First-principles data

O-vacancy-assisted migration of O-site F in cubic scandium oxide (path: the lowest for long-range travel, charge +1) was studied in HSE06 (remark: a rival form or path lies close; not checked against measurements), where its migration volume (positive if pressure raises the barrier) equals 2.5 Å³, its slope of the migration barrier with tensile biaxial strain in the (001) plane (minimum over orientations) equals -108 meV/%, its slope of the migration barrier with tensile biaxial strain in the (001) plane (maximum over orientations) equals 67 meV/%, its slope of the migration barrier with tensile strain under uniaxial stress along [110] (minimum over orientations) equals -55 meV/% and its slope of the migration barrier with tensile strain under uniaxial stress along [110] (maximum over orientations) equals 41 meV/%.
CH₃C(CH₃)CH₃ adsorbed on the silicon-terminated (112) face of tetragonal WSi₂ already carrying 14.5 silicon adatoms per square nanometer (supercell area of 1.24 nm²) was studied in RPBE//rev-vdW-DF2 (remark: the same calculation in rev-vdW-DF2 missed its lab check on clean surfaces; the surface itself rearranges; the layer rearranges into a lower form than its reference; an adsorbed state may be short-lived; the search may have missed a lower arrangement of the layer), where its formation energy (against CH4(g) and H2(g)) equals 2.34 eV and its change in adsorption energy from the clean surface (positive if weaker) equals -0.18 eV.
Within rev-vdW-DF2, α-In₂Se₃-structured bilayer In₂S₃ with cation coordination 6-4-4-6 and site sequence AcBbA BcCaB from bottom to top (biaxial strain of +4%, stacking sequence read from the bottom up, capital letters denote anions) (remark: not checked against measurements) is found to have a valence band maximum relative to the vacuum above of -7.162 eV and a conduction band minimum relative to the vacuum above of -6.520 eV.
The band of the Hf-Cl stretch of Cl bonded to Hf (2 modes per cell) at the reacting site after the step O-HfCl3* + H2O2 → O-HfCl2(OOH)* + HCl (earlier: HfCl4 binds at O-H and loses Cl as HCl) on α-cristobalite SiO₂(101) surface with 4.9 single silanol groups per nm² (1.6 nm² surface cell) was studied in GGA-PBEsol (remark: such values missed their lab check in r2SCAN+rVV10; the product may have lower forms; less sure, as it couples to atoms that were held), where its harmonic wavenumber (intensity-weighted mean) equals 352 cm-1.
A Be-for-Ga substitution in GaAl₃P₄ in P-43m, #215 (ordered alloy) was studied in r²SCAN, where its Bader charge of the Be atom (defect charge -1) equals 1.61 e.
Within LAK with a full core hole on r²SCAN geometries, an O atom (of a hydroxyl; neighbours Ga at 1.89 Å (which has 4 O), Zn at 2.03 Å (4 O), Zn at 2.13 Å (5 O); H at 1.018 Å; 1.02 Å from the defect) at interstitial H (charge +1; as a hydroxyl; nearest metals Ga at 2.2 Å, Zn at 2.4 Å, Zn at 2.4 Å, Zn at 2.5 Å and In at 2.7 Å) in amorphous phase of InGaZnO₄ (3 K/ps quench) (broadening = 1 eV, energy calibrated to expt. ZnO peak) (remark: not checked against measurements; a learned potential made the glass) is found to have a peak cross-section of the O K-edge absorption (the only peak) of 1.57 Mb.
Within HSE06, an unbroken Si-O bond near the HfO₂-on-Si(001) interface (0.4 Å into the Si from interface 1, the upper (001) face of Si against HfO2, total charge 0, reaction: among the atoms of Si-O + HF, a step that breaks Si-O, Hf-O, O-Hf, O-H, Hf-F, Hf-O, O-Hf, Hf-O and Hf-F and forms Si-F, O-H, O-Hf, O-Hf, Hf-O, Hf-O and O-Hf) (remark: one path at one site in one model; a more direct path may be much lower; may include a change elsewhere in the stack; not checked against measurements) is found to have a forward barrier of 2.62 eV and a reverse barrier of 0.31 eV.
An ordered monolayer of the thiol C4H10S (R-SH → RS* + ½ H2, R = butyl) on clean tetragonal W₂N(001) with the β-Mo₂N structure (2-molecule cell, 3.64 molecules/nm²) was studied in BEEF-vdW on rev-vdW-DF2 geometries (remark: this kind of calculation missed its lab check; such changes were mostly too negative), where its change in work function on coating equals -0.77 eV.
the gas-phase dissociative ionization e⁻ + As(NHMe)3 → As(NHMe)2 + NHMe⁺ (rearranged) + 2 e⁻ was studied in B2GP-PLYP-D3(BJ)//ωB97X-D3(BJ) (remark: not checked against measurements), where its thermochemical threshold energy at 0 K equals 8.70 eV.
ruthenium in Fm-3m, #225 ((111)[11-2] shear at a constant hydrostatic pressure of 4 GPa, other stress components relaxed, stress and strain relative to the hydrostatic state) was studied in r²SCAN, where its volume change (at 1.4% shear strain) equals 0.0 %, its volume change (at 3.5% shear strain) equals 0.0 % and its volume change (at 7% shear strain) equals 0.2 %.
Within r²SCAN, substitutional Cu on Si sites at the MoSi₂(110)/TiN(111) interface (tetragonal MoSi₂, N-terminated TiN) (area per solute 0.71 nm², supercell with 4:9 surface cells, rotation angle 0.1°, in-plane strains in TiN of 0.9% and 0.6%) (remark: not checked against measurements; an idealized interface, with no sites tried inside the TiN; the solute relaxes over 1 Å off that site) is found to have a segregation energy from a substitutional site in bulk MoSi2 (negative if bound) (most stable site) of -0.40 eV.
Within DD-r²SCAN, a defect pair of a C-for-O substitution and a Sc-for-Hf substitution in m-hafnium oxide (most stable geometry for each charge state) (remark: not checked against measurements) is found to have a lowest principal value of the elastic dipole (positive if it expands the crystal) (charge +3, Fermi level at the valence band top) of -0.9 eV, a middle principal value of the elastic dipole (positive if it expands the crystal) (charge +3, Fermi level at the valence band top) of 8.6 eV and a highest principal value of the elastic dipole (positive if it expands the crystal) (charge +3, Fermi level at the valence band top) of 11.1 eV.
Within HSE06 + one-dimensional multiphonon theory, an oxygen divacancy in HZO in Pc, #7 (O sites coordinated by 2 Hf + 2 Zr (mean bond 2.19 Å) and by 2 Hf + 2 Zr (mean bond 2.19 Å), magnetic moment 0 μB for q = 0 and 1 μB for q = -1, q = 0 in its metastable geometry) (remark: one charge is never the lowest (negative U); such values missed their lab check badly, and real capture can be far faster) is found to have a direct multiphonon capture cross-section at 300 K (electron capture at charge 0) of 6e-15 cm², a direct multiphonon capture cross-section at 150 K (electron capture at charge 0) of 9.4e-15 cm², a direct multiphonon capture cross-section at 450 K (electron capture at charge 0) of 4.4e-15 cm², a direct multiphonon capture coefficient at 300 K (electron capture at charge 0) of 5.2e-08 cm³/s and an activation energy of the capture cross-section near 300 K (electron capture at charge 0) of -0.02 eV.
Within harmonic transition-state theory on optB88-vdW//rev-vdW-DF2, the reaction Al(CH3)2Cl* → Al(CH3)2* + Cl* on Al/Co-terminated CoAl(110) precovered with 3.3 PF3 per nm² (0.91 nm² cell) (remark: the same calculation in rev-vdW-DF2 missed its lab check on clean surfaces' barriers; an adsorbate has partly split; the saddle is mainly another motion than the bond's breaking; may be too fast, as any rise to the separated fragments isn't counted) is found to have a log10 of the forward rate constant in s⁻¹ (200 °C) of 11.2, a log10 of the forward rate constant in s⁻¹ (300 °C) of 11.4 and a log10 of the forward rate constant in s⁻¹ (400 °C) of 11.5.
Within r²SCAN, an In atom (bonded to 6 O; 3.12 Å from the defect) at interstitial H (charge +1; as a hydroxyl; nearest metals Ga at 2.4 Å, In at 2.6 Å, In at 2.7 Å, In at 2.8 Å and In at 3.1 Å) in a-InGaO (In:Ga = 3:1) (remark: not checked against measurements; a learned potential made the glass; without the cell's charged background, about 0.2 eV higher per unit of positive charge; with the core hole its sign may differ) is found to have an initial-state In 1s binding-energy shift (relative to its element's mean in the defect-free film) of -0.66 eV and an initial-state In 1s binding-energy shift (relative to the same atom without the defect) of 0.13 eV.
Within r²SCAN, a substitutional O dopant in carbon in Fd-3m, #227 (overall spin moment 0 μB when the defect charge is +2, 1 μB when it is +1) (remark: one charge would lose its carrier to a band) is found to have a mass-weighted displacement ΔQ between the charge states (+2/+1) of 1.36 amu^½ Å and a largest displacement of an atom between the charge states (+2/+1) of 0.25 Å.
Within r²SCAN, near-interface H interstitial in Al₂O₃/Si(001) (0.8 Å into the Si from interface 1, the upper (001) face of Si against Al2O3, bonded to 1 O at charge +1, bonded to 1 Si at charge -1) (remark: one site in one model; shallow levels aren't counted; its depth differs with its charge) is found to have a stable charge across the gap of Si of 1 e.
Within r²SCAN-D4/SMD//B3LYP-D4 with no outer waters, the aqueous conversion of [Ni(C3H4N2)3(H2O)3]²⁺ (octahedral, triplet, ligand bound by 3 ring N, protonated at ring N ×3) to [Ni(C3H4N2)3(H2O)2]²⁺ (square pyramidal, triplet, ligand bound by 3 ring N, protonated at ring N ×3) (balanced by liquid water; ligand, in any protonation state: imidazole) (remark: not checked against measurements) is found to have a standard Gibbs energy change at 25 °C of 16.5 kJ/mol.
Within optB88-vdW on rev-vdW-DF2 geometries, an ordered monolayer of the carboxylic acid C11H5F17O2 (R-COOH → RCOO* + ½ H2, R = 1H,1H,2H,2H-perfluorodecyl) on clean nickel (111) surface (remark: not checked against measurements; a small difference, which magnifies errors) is found to have a reaction energy per added molecule (on going from 2.40 to 2.75 per nm², negative if favourable) of -1.1 eV and a reaction energy per added molecule (on going from 2.75 to 3.21 per nm², negative if favourable) of -3.1 eV.
Within harmonic transition-state theory on optB88-vdW//rev-vdW-DF2, the reaction Co(EtCp)* → Co(cyclo[C(CHCH3)CHCHCHCH])* + H* on Co/Si-terminated CoSi2(110) (remark: the same calculation in rev-vdW-DF2 missed its lab check on barriers; the surface itself rearranges) is found to have a log10 of the backward rate constant in s⁻¹ (300 °C, per site at unit coverages) of 7.1.
The reaction Ga(CH3)3(g) → Ga(CH3)2* + CH3* (dissociative adsorption; Ga(CH3)2 goes to the As atom and CH3 to the Al atom) at two bonded surface atoms (bare Al and bare As) on bare GaAs(110) (1.35 nm² supercell) was studied in r²SCAN+rVV10, where its zero-point correction to the reaction energy (from the separated reactants to the product) equals 0.04 eV.
Within r²SCAN+rVV10, the reaction Ca-O + H2 → Ca-H + H-O of one molecule with one Ca-O bond in glassy CaMgSi₂O₆ (in the reaction product, at one Ca–O bond (2.31 Å) selected for a low-lying transition state, attacked Ca with 6 O neighbours, leaving O with 1 Si and 2 Ca neighbours at 108° and 132° to the bond) (remark: a learned potential made the glass; other bonds change too; the attacked bond doesn't fully break) is found to have a distance from the attacked Ca to the leaving O of 2.48 Å, a distance from the attacked Ca to the molecule's attacking H of 2.27 Å, a distance from the molecule's attacking H to the transferred H of 2.26 Å and a distance from the leaving O to the transferred H of 1.06 Å.
An O atom (neighbours In at 2.17 Å (which has 6 O), In at 2.19 Å (6 O), In at 2.35 Å (6 O), In at 2.40 Å (5 O); 3.86 Å from the defect) at an O vacancy (charge 0; the missing O was bonded to 4 In; nearest metals In at 1.8 Å, In at 2.0 Å, In at 2.4 Å, In at 2.7 Å and In at 3.6 Å) in amorphous multicomponent oxide with In, Ga and Zn cations in a mole ratio of 4:1:1 was studied in r²SCAN with a full core hole (remark: such values missed their lab check; a learned potential made the glass; it may ionize in a larger cell), where its shift of the onset of the O K-edge absorption (relative to the same atom without the defect) equals 0.06 eV and its shift of the centroid of the O K-edge absorption (relative to the same atom without the defect) equals -0.27 eV.
Within r²SCAN, an O atom (bonded to 3 Ga; 2.71 Å from the defect) at an O vacancy holding one H (charge +1; as H on metal; the missing O was bonded to 3 Ga; nearest metals Ga at 1.9 Å, Ga at 2.1 Å, Ga at 2.1 Å, Ga at 3.0 Å and Ga at 3.2 Å) in amorphous Ga2O3 (remark: such values missed their lab check; a learned potential made the glass) is found to have a quadrupole coupling C_Q of ¹⁷O of 6.36 MHz and a field-gradient asymmetry η of 0.31.